Simulation summary

- Fe$_{3}$GeC (space group #15): r2SCAN shear modulus 58.6 GPa, Young's modulus 156 GPa, Poisson ratio 0.33, density 7.49 g/cm³, hydrostatic bulk modulus 152 GPa, universal anisotropy index 1.4
- NiSb2F8 (space group C2/c): r²SCAN+U shear modulus 8.7 GPa, Young's modulus 22.0 GPa, Poisson ratio 0.27, density 3.98 g/cm³, hydrostatic bulk modulus 14.3 GPa, universal anisotropy index 4.2
- Ge2SiAs3 (space group C2/m): r²SCAN+rVV10 shear modulus 23.9 GPa, Young's modulus 57.9 GPa, Poisson ratio 0.21, density 4.71 g/cm³, hydrostatic bulk modulus 22.6 GPa, universal anisotropy index 4.4
- ScZn$_{2}$Sn$_{2}$ (space group #63): r2SCAN shear modulus 38.0 GPa, Young's modulus 97.6 GPa, Poisson ratio 0.28, density 6.98 g/cm³, hydrostatic bulk modulus 75.3 GPa, universal anisotropy index 0.25